formula	symmetry	case	theory	result	experiment
cubic Li$_3$Bi	#225	-	r2SCAN+rVV10	mean atomic volume 18.6 Å^3/atom	-
FeCo$_4$Ni$_3$	#166	-	r²SCAN	mean atomic volume 10.8 Å^3/atom	-
Ag$_3$VS$_4$	#215	-	HSE	computed minimum direct band gap 1.97 eV	-
MgNi$_3$O$_4$	#221	-	HSEsol	magnetization M 0.00 μB per atom	-
HfNiSi	#189	-	HSE	computed bandgap energy 0.00 eV	-
Hf$_{13}$Zr$_4$C$_8$	#156	-	r²SCAN	E$_{form}$ -0.71 eV atom⁻¹	-
KCuO2	Cmcm	temperature: 300, mass of: K, mass: 10.0	Boltzmann equation in r2SCAN+U, with K's mass set to 10	off-diagonal fraction of the phonon thermal conductivity at 300 K in an r2SCAN+U BTE calculation with the mass of one atomic species changed 3.25 %; 4ph share of the total scattering rate of heat-carrying phonons at 300 K (r2SCAN+U phonon BTE, mass substitution on one element) 16.2 %; phonon mean free path at 50% cumulative lattice thermal conductivity at 300 K (BTE, r2SCAN+U, one element's mass changed) 16.2 nm; a-axis lattice thermal conductivity at 300 K (BTE, r2SCAN+U, atomic mass of one element modified) 2.46 W/mK; lattice thermal conductivity along the b axis at 300 K (BTE, r2SCAN+U) with the atomic mass of one element modified 4.19 W/mK; phonon thermal conductivity in the c direction at 300 K from the BTE with r2SCAN+U force constants and an artificial mass for one element 18.56 W/mK	-
K$_2$PdO$_2$	#71	-	GGA-PBEsol	crystallographic density D$_x$ 4.53 g/cm3; E$_{hull}$ (compound itself excluded from the hull) -49 meV/atom	density 4.44 g/cm³ (X-ray density, X-ray diffraction)